Rb₂CuTaS₄ (Fddd, No. 70) | DD-r²SCANH with spin-orbit coupling | DD-r²SCANH Eg(min. direct) − Eg(fundamental): 0.17 eV
Ag₁₆Cd₇Ge₈NbTe₈Se₂₄ (Cm, No. 8) | r²SCAN+rVV10 | computed Eg: 0.00 eV